Calculated properties

optB88-vdW//r2SCAN+rVV10 run on pristine W(110), HfCl4 adsorbed on a full inhibitor layer of N,N-dimethylaniline (bound by PhNMe2 → C8H10N* + ½ H2; 2.0 per nm²), less one molecule per cell,, 1.48 nm² cell (remark: not checked against measurements) finished: molecular adsorption energy (negative if bound) = -3.23 eV
HSE06 ΔSCF on r2SCAN+rVV10 geometries run on amorphous InGaZnO4 surface with OH at an areal density of 6.9 nm⁻², Cl atom (bonded to Ga of the surface) of reacted SiHCl3 (split into Cl2HSi (on O) and Cl (on Ga)), coverage 0.86 per nm² (remark: not checked against measurements; one small patch, and a learned potential made the glass; the surface is metastable, as it has a lower form; other products may be lower) finished: core-level Cl 2p3/2 binding-energy shift (relative to Cl bonded to Si in gaseous SiHCl3) = -3.04 eV
ωB97M-V//ωB97X-D3(BJ) run on breakup of the free negative ion GeF2Br2⁻ into GeF2Br⁻ and Br fragments (remark: not checked against measurements) finished: dissociation energy at 0 K = 1.46 eV
DFT-r2SCAN run on tetragonal (P42/nmc) Hf0.5Zr0.5O2 with N on 3.12% of the anion sites and compensating vacancies on 1.56% of the O sites, clamped to the polar phase's (001) plane at 0% biaxial strain, in its own lowest orientation, one quasi-random Hf16Zr16O61N2 cell (remark: not checked against measurements; the tetragonal cell is distorted, and is tetragonal only on average) finished: shortest edge of the pseudocubic cell = 5.053 Å, middle edge of the pseudocubic cell = 5.099 Å, longest edge of the pseudocubic cell = 5.262 Å
r2SCAN+rVV10 run on amorphous Si-O-C network in which 9% of the atoms are C and none are H (model stoichiometry Si42C10O64), one N2 molecule, at one cell's bottleneck, in a ring of 9 Si and 9 O atoms, centred 2.44 Å from the nearest atom of the undisturbed glass, closest contact N to O 2.56 Å (remark: the glass is a bond-switching model; for the intact gas, which may also react with the glass) finished: length of the hop over the barrier = 5.5 Å, largest net move of an atom of the glass in the hop over the barrier = 0.1 Å, barrier of that single hop from its shallower side (at coarser settings) = 0.46 eV, barrier of that single hop from its deeper side (at coarser settings) = 0.60 eV
r2SCAN+rVV10 run on dual cation-doped m-Hf0.5Zr0.5O2 (P21/c) with Y on 6.25% and Ti on 3.12% of cation sites and charge-compensating vacancies on 1.56% of O sites, stress-free, one quasi-random Zr15Hf14Y2TiO63 cell finished: effective coordination number of Ti = 5.4, mean bond length of Ti = 1.968 Å, effective coordination number of O = 3.4, mean bond length of O = 2.132 Å
r2SCAN-D4//ωB97X-D3(BJ) run on gas-phase dissociative electron attachment e⁻ + VCl3(OEt) → VCl3 + OEt⁻ (remark: not checked against measurements) finished: thermochemical threshold energy at 0 K = 2.01 eV
r2SCAN+rVV10 run on Si36N22C28H54 model of a-SiCN:H at 39 at% H, one Xe atom (remark: not checked against measurements; the glass is a bond-switching model) finished: solution energy at the lowest site (from the free gas, negative if bound, median over 5 cells) = -0.23 eV, solution energy at the lowest site with zero-point energy (from the free gas, negative if bound, median over 5 cells) = -0.22 eV
DD-RSH-CAM run on HfZrO4 (Cmmm), Ti on Hf's site (remark: this charge state isn't settled) finished: distance from the Ti atom to its nearest neighbour, O (charge -1) = 2.05 Å, displacement of the Ti atom from the lattice site (charge -1) = 0.00 Å, distance from the Ti atom to its nearest neighbour, O (charge -2) = 2.17 Å, displacement of the Ti atom from the lattice site (charge -2) = 0.00 Å, distance from the Ti atom to its nearest neighbour, O (charge -4) = 2.09 Å, displacement of the Ti atom from the lattice site (charge -4) = 0.00 Å
DD-RSH-CAM run on InP, titanium interstitial (Ti_i) (remark: a lower state may be missing; this method missed its lab check on levels) finished: zero phonon line (electron capture at charge +3) = 1.10 eV, relaxation energy (electron capture at charge +3) = 0.21 eV, mean phonon energy (electron capture at charge +3) = 35 meV, lower bound on the Huang Rhys factor (electron capture at charge +3) = 6.0, classical barrier to nonradiative capture (electron capture at charge +3) = 0.93 eV, emission peak if radiative (electron capture at charge +3) = 0.89 eV
PBEsol on HSE06 geometries run on Si, zinc interstitial (Zn_i), charge +1, spin 1/2, about Td symmetry, nucleus: Si with 4 Si at 2.35 to 2.36 Å, 4.83 Å from the atom with the most spin, mean of 4 alike (remark: probably depends on the cell's size) finished: net spin on the atom (in its Voronoi cell) = 0.039 electrons
ωB97M-V//ωB97X-D3(BJ) run on the gas-phase dissociative ionization e⁻ + Si(iBu)F3 → Si(iBu)F2 + F⁺ + 2 e⁻ (remark: not checked against measurements) finished: thermochemical threshold energy at 0 K = 24.50 eV
PBE0-D3(BJ) on r2SCAN+rVV10 geometries run on Al2O3 (amorphous), one Ar atom (remark: not checked against measurements; a learned potential made the glass; in some cells the gas only turns or shifts at the saddle, or a lower path may be missing, or counted from a lower form of the glass) finished: barrier to diffusion (highest point of the easiest path through the glass, relative to the lowest site, median over 5 cells) = 3.79 eV
HSE06+D3(BJ)//r2SCAN+rVV10 run on 4-atom Mo cluster on α-SiO2(101) (cristobalite) with a surface Cl density of 4.9 nm⁻², lowest form found, unreacted with the surface (remark: the same calculation in r2SCAN+rVV10 missed its lab check; a much lower form may have been missed; rests on an intact structure that is metastable against reacting with the surface) finished: binding energy per atom against isolated adatoms (positive if bound) = 1.82 eV, binding energy per atom against free atoms (positive if bound) = 2.22 eV, energy to split into adsorbed clusters of 2 and 2 atoms = 2.89 eV
harmonic transition-state theory on RPBE//rev-vdW-DF2 run on bond-breaking step that turns adsorbed Al(CH3)F2 into adsorbed Al(CH3)F plus fluorine adatom on Al/Co-terminated CoAl(110) finished: log10 of the forward rate constant in s⁻¹ (200 °C) = 6.5, log10 of the forward rate constant in s⁻¹ (300 °C) = 7.7, log10 of the forward rate constant in s⁻¹ (400 °C) = 8.6, log10 of the backward rate constant in s⁻¹ (300 °C, per site at unit coverages) = 11.9, log10 of the reaction probability per collision from the gas (300 °C) = -2.0
harmonic transition-state theory on RPBE//rev-vdW-DF2 run on the reaction CH3N* → CH2N* + H* on Si-terminated tetragonal WSi2(112) (remark: the surface itself rearranges) finished: log10 of the forward rate constant in s⁻¹ (200 °C) = 0.5, log10 of the forward rate constant in s⁻¹ (300 °C) = 2.8, log10 of the forward rate constant in s⁻¹ (400 °C) = 4.3, log10 of the backward rate constant in s⁻¹ (300 °C, per site at unit coverages) = 2.1
HSE06+rVV10 on r2SCAN+rVV10 geometries run on Li/1H-WS2 monolayer with one upper-face S monovacancy (one Li atom, no substrate), where it lands from above, in a periodic sheet of 80 atoms finished: highest filled level relative to the vacuum (on the atom's side) = -5.00 eV, lowest empty level relative to the vacuum (on the atom's side) = -3.93 eV
PBE0-D3(BJ)//ωB97X-D3(BJ) run on appearance of Cl⁺ from gaseous RuCl2(CO)3 under electron impact (co-products: RuCl(CO)3 + 2 e⁻) (remark: not checked against measurements) finished: thermochemical threshold energy at 0 K = 15.95 eV
DFT-HSE06 run on self-trapped holes (a peroxide at charge +2) in amorphous In-Ga oxide (In:Ga = 1:5), on atoms within a few Å of an O site at the top of the valence band, originally bonded to Ga at 1.84 Å, Ga at 1.89 Å, Ga at 1.95 Å (remark: a learned potential made the glass; not checked against measurements, and a related check on crystals missed; a single hole may be bound too weakly; one site in one model) finished: effective correlation energy U = -0.83 eV
rev-vdW-DF2//r2SCAN+rVV10 run on trimethyl(pyrrolidino)silane adsorbed on hydroxylated anatase TiO2(001), with 4.7 terminal OH per nm², coverage 0.78 per nm², reacted: SiC7H18N (with H from the surface, unbound) (remark: not checked against measurements; the real surface's reconstruction is left out; other products may be lower) finished: reactive adsorption energy from the gas (negative if exothermic) = -1.39 eV
DFT-HSE06 run on near-interface oxygen vacancy in a-Al2O3/a-InGaZnO4, 1.2 Å into the amorphous Al2O3 from interface 1, at a site bonded to 2 Al + 1 Ga (remark: one site in one model; one charge is only metastable; includes a wider rearrangement of the stack; not converged with the cell's size; a lower structure may be missing; this method missed its lab check) finished: transition level above valence band of amorphous InGaZnO4 (+2/+1) = 4.08 eV, transition level below conduction band of amorphous InGaZnO4 (+2/+1) = -1.45 eV, transition level above valence band of amorphous Al2O3 (+2/+1) = 3.73 eV, transition level below conduction band of amorphous Al2O3 (+2/+1) = 1.71 eV, transition level above valence band of amorphous InGaZnO4 (+2/0) = 3.22 eV, transition level below conduction band of amorphous InGaZnO4 (+2/0) = -0.60 eV
DFT-r2SCAN run on Mo substituted at the Ru position in non-crystalline Ru46W28N26, mean over sites (remark: not checked against measurements; a learned potential made the glass; only 2 sites gave a value; sites were chosen for an easy hop of the host's atom) finished: barrier to hop into a neighbouring Ru vacancy = 0.88 eV
r2SCAN (VASP) run on AlSb (F-43m), S_Sb at the (111) intrinsic stacking fault, charge +1 finished: Bader charge of S (on the site nearest the fault plane) = -1.6 e, shortest S-Al distance (on the site nearest the fault plane) = 2.535 Å, displacement of S off its site (on the site nearest the fault plane) = 0.01 Å, Bader charge of S (far from the fault) = -1.6 e, shortest S-Al distance (far from the fault) = 2.536 Å, displacement of S off its site (far from the fault) = 0.00 Å
transition-state theory on rev-vdW-DF2//r2SCAN+rVV10 run on bare Co(0001), reaction Ru(EtCp)2 → C14H17Ru* + H* (by C-H scission; Ru(EtCp)2 = bis(ethylcyclopentadienyl)ruthenium) at a full inhibitor layer of ethanol (bound by EtOH → C2H5O* + ½ H2; 5.4 per nm²), 1.47 nm² cell, gas at 10 Pa (remark: not checked against measurements; a product has no bond to the surface, and might desorb; an unconfirmed saddle; the inhibitors move aside, over an unknown barrier; with estimated vibrations) finished: log10 of the reverse rate constant in s⁻¹ (250 °C) = 6.1